Simulation summary

DFT-PBE predicts that FeRhPdNi (Pmmm) has a minimum optical phonon frequency ω_min at the Γ point (imaginary modes negative) of 127.1 cm^-1.
PW91 predicts that CoNi2Al6 (I4/mmm) has a density of states within about 0.2 eV of the Fermi energy of 0.547 states/eV per atom.
DFT-PBEsol gives Ni₈CP (P4/mmm) an atomic volume of 11.6 A^3/atom.
MACE-MPA-0+D3(BJ) (machine-learned potential) gives ordered HfSe₁.₅Te₀.₅ (P2₁/m) a bulk modulus K of 27 GPa.
DFT-PBEsol gives AlTiNbO₆ (P4₂nm) (+3% uniaxial deformation along [110], cell otherwise fixed) a strain-induced change in total energy of 11.52 meV per atom and a uniaxial stress σ (positive in tension) of 11.98 GPa.
DFT-PBE predicts that MgZnO2 (Pmn21) (+2% uniaxial strain along [010]) (remark: doubtful) has a hole conductivity effective mass (directional harmonic mean) of 1.002 m_0.
SevenNet-l3i5 (machine-learned potential) gives CaIn₂ (P6₃/mmc) an E_f of -0.46 eV/atom.
PET-OMat-S (machine-learned potential) predicts that Sr₂CuO₄ (I4/mmm) (under uniaxial strain of -3% in the [001] direction) has a strain-induced change in total energy of 7.333 meV per atom and a uniaxial stress σ (positive in tension) of -6.125 GPa.